1. orthorhombic VMnP in Pnma: Meep, on r2SCAN WGP extinction ratio at 193 nm 24.6 dB, WGP transmittance at 193 nm 30 %
2. monoclinic Na2Mn(SO4)2 in C2/c: Meep, on r2SCAN+U with the gap of HSE06 WGP extinction ratio at 193 nm 0.3 dB, WGP transmittance at 193 nm 95 %
3. rhombohedral PaCo12B6 in R-3m: Meep, on r2SCAN WGP extinction ratio at 193 nm 23.3 dB, WGP transmittance at 193 nm 30 %
4. monoclinic Cu2GaAlSe2S2 in C2: Meep, on r2SCAN with the gap of HSE06 WGP extinction ratio at 193 nm 36.1 dB, WGP transmittance at 193 nm 21 %
5. orthorhombic Na4PbBi3 in Pmma: Meep, on r2SCAN+rVV10 WGP extinction ratio at 193 nm 9.5 dB, WGP transmittance at 193 nm 26 %
6. MgMn2O4 in I41/amd, gap: own, wavelength: 193, period: 100, width: 30, height: 150: Meep, on r2SCAN WGP extinction ratio at 193 nm 30.0 dB, WGP transmittance at 193 nm 30 %
7. trigonal Bi2Te in P-3m1, gap: HSE06, wavelength: 193, period: 100, width: 30, height: 150: Meep, on r2SCAN WGP extinction ratio at 193 nm 10.6 dB, WGP transmittance at 193 nm 24 %
8. monoclinic Ca2AgO3 in C2/m: Meep, on r2SCAN with the gap of HSE06 WGP extinction ratio at 193 nm 9.0 dB, WGP transmittance at 193 nm 56 %
9. rhombohedral Gd4SiS3 in R-3m: Meep, on r2SCAN WGP extinction ratio at 193 nm 31.0 dB, WGP transmittance at 193 nm 27 %
10. monoclinic Gd3SbO3 in C2/m: Meep, on r2SCAN with the gap of HSE06 WGP extinction ratio at 193 nm 26.7 dB, WGP transmittance at 193 nm 28 %
11. orthorhombic ordered MgTe0.25Se0.75 in Pmn21, gap: HSE06, wavelength: 193, period: 100, width: 30, height: 150: an index that was given by hand (remark: with an index that was given by hand) WGP extinction ratio at 193 nm 34.7 dB, WGP transmittance at 193 nm 26 %, film RI at 193 nm 2.25, film k at 193 nm 1.44
12. orthorhombic Ca3Sn2O7 in Cmc21: Meep, on r2SCAN with the gap of HSE06 WGP extinction ratio at 193 nm 9.4 dB, WGP transmittance at 193 nm 57 %
13. hexagonal AlSb (aluminum antimonide) in P63/mmc: Meep, on r2SCAN+rVV10 WGP extinction ratio at 193 nm 9.5 dB, WGP transmittance at 193 nm 29 %
14. Ca2CuN2 in I4/mmm: Meep, on r2SCAN+rVV10 WGP extinction ratio at 193 nm 26.6 dB, WGP transmittance at 193 nm 31 %
15. La4As3S in Cmmm: Meep, on r2SCAN WGP extinction ratio at 193 nm 25.3 dB, WGP transmittance at 193 nm 30 %
16. tetragonal ordered HgSe0.5S0.5 in I-42d: Meep, on r2SCAN WGP extinction ratio at 193 nm 26.8 dB, WGP transmittance at 193 nm 29 %
17. orthorhombic MgSn2Sb2 in Cmc21: Meep, on r2SCAN+rVV10 WGP extinction ratio at 193 nm 5.9 dB, WGP transmittance at 193 nm 27 %
18. orthorhombic Mn2Pd5Sn in Pbam: Meep, on r2SCAN+rVV10 WGP extinction ratio at 193 nm 14.3 dB, WGP transmittance at 193 nm 26 %
19. trigonal BaMgO2 in P3121: Meep, on r2SCAN with the gap of HSE06 WGP extinction ratio at 193 nm 12.0 dB, WGP transmittance at 193 nm 49 %
20. orthorhombic lanthanum borate: Meep, on r2SCAN with the gap of HSE06 WGP extinction ratio at 193 nm 0.2 dB, WGP transmittance at 193 nm 96 %
21. V3Fe3C in Fd-3m: Meep, on r2SCAN WGP extinction ratio at 193 nm 17.6 dB, WGP transmittance at 193 nm 31 %
22. maslovite (BiPtTe), gap: HSE06, wavelength: 193, period: 100, width: 30, height: 300: Meep, on r2SCAN+rVV10 WGP extinction ratio at 193 nm 32.3 dB, WGP transmittance at 193 nm 12 %
23. triclinic NaC10NF14 in P-1: Meep, on r2SCAN with the gap of HSE06 WGP extinction ratio at 193 nm 0.9 dB, WGP transmittance at 193 nm 72 %
24. Ti3CBi in Pm-3m: Meep, on r2SCAN+rVV10 WGP extinction ratio at 193 nm 16.8 dB, WGP transmittance at 193 nm 31 %
25. rhombohedral K2Mn3(HPO3)4 in R-3m: Meep, on r2SCAN+U with the gap of HSE06 WGP extinction ratio at 193 nm 0.5 dB, WGP transmittance at 193 nm 93 %
26. orthorhombic CuMnVO4 in Cmcm: Meep, on r2SCAN+U with the gap of HSE06 WGP extinction ratio at 193 nm 25.5 dB, WGP transmittance at 193 nm 32 %
27. Sr2PbO4-type cadmium stannate: Meep, on r2SCAN with the gap of HSE06 WGP extinction ratio at 193 nm 14.4 dB, WGP transmittance at 193 nm 46 %
28. gamma-gallium in Cmcm: Meep, on r2SCAN WGP extinction ratio at 193 nm 3.5 dB, WGP transmittance at 193 nm 26 %
29. tetragonal UIr2Si2 in I4/mmm: Meep, on r2SCAN WGP extinction ratio at 193 nm 28.6 dB, WGP transmittance at 193 nm 28 %
30. monoclinic Ho3NTe3 in P21/c: Meep, on r2SCAN with the gap of HSE06 WGP extinction ratio at 193 nm 24.3 dB, WGP transmittance at 193 nm 29 %
31. CaAc2Ge2 in P4/mbm: Meep, on r2SCAN+rVV10 WGP extinction ratio at 193 nm 12.3 dB, WGP transmittance at 193 nm 26 %
32. tetragonal MnNi15Zn4 in P4/mmm: Meep, on r2SCAN WGP extinction ratio at 193 nm 13.5 dB, WGP transmittance at 193 nm 26 %